HSE gives Hf3TaC (Pm-3m, #221) a νH of 0.277, a polycrystalline longitudinal sound velocity of 4.570 km/s, an isotropic aggregate VS of 2.540 km/s and a Debye temperature ΘD from the average sound velocity of 319.9 K.
GGA-PBEsol gives CuTl3Sb2Te2 (P-4m2, #115) a heat of formation of 0.1 eV atom⁻¹.
LDA gives ordered Sn0.9Si0.1 (R3m, #160) ((0001) in-plane biaxial strain of +3%) a mean density of states in a window of roughly ±0.2 eV centred on EF of 0.099 states/eV per atom, an elastic strain energy of 16.95 meV/atom and a mean biaxial stress (tension positive) of 2.601 GPa.
GGA-PBEsol predicts that Na2CaSnBr6 (R3, #146) (remark: without LO-TO splitting) has a top zone-centre optical mode of 187 cm-1.
PBEsol+SOC gives TiAg3 (P63/mmc, #194) ((0001) in-plane biaxial strain of -1%) a mean density of states in a window of roughly ±0.2 eV centred on EF of 1.068 states/eV per atom, a maximum spin magnetic moment on a single atom of 0.607 μ_B and a maximum absolute local orbital moment of 0.012 μ_B.
r²SCAN predicts that cobalt carbodiimide (P63/mmc, #194) ((0001) in-plane biaxial strain of -3%) has a frequency of the lowest Γ-point optical mode (negative values denote imaginary frequencies) of 84.79 cm-1.
r²SCAN gives Ti2Te (P63/mmc, #194) a theoretical density of 6.126 g/cc, a mean nearest-neighbour distance of 2.783 Å, an a-axis lattice constant of 3.420 Å, a cell parameter along the c axis of 11.95 Å and an average Te-site bond length (6 nearest neighbors) of 2.783 Å.
BEEF-vdW gives Ca4Zr3PbO12 (Im-3m, #229) a computed Eg^dir of 2.635 eV.